the fcc Ir(001) / 6.8 C atoms per nm² / fcc Ir(001) junction, listed from the bottom up, close-packed rows parallel by r2SCAN (remark: an idealized interface) → average QTAIM (Bader) charge of the interlayer C atoms -0.28 e, minimum C-Ir distance 2.05 Å